Computed values

reactant complex of the gas-phase protolysis Ni(tmeda)Cl2 + CH3CH(CH3)OH → Ni(CH3CH(CH3)O)(tmeda)Cl + HCl, triplet; tmeda: tetramethylethylenediamine by ωB97X-D3(BJ) -> length of the Ni–Cl bond that is cleaved in the reaction 2.30 Å, nickel-chlorine bond order from Mayer analysis for the bond that the reaction breaks 0.71, length of the H–O bond that is cleaved in the reaction 0.97 Å, hydrogen-oxygen bond order from Mayer analysis for the bond that the reaction breaks 0.91, separation of the nickel and oxygen atoms between which the reaction forms a bond 2.21 Å, Mayer bond order of the Ni–O bond formed in the reaction 0.27